ordered In0.75Al0.25Sb in P-43m, cubic, Sb_i defect, defect formation energy minimized over growth conditions / r2SCAN+rVV10 with HSE06 band edges / formation energy with Fermi level in mid gap 2.70 eV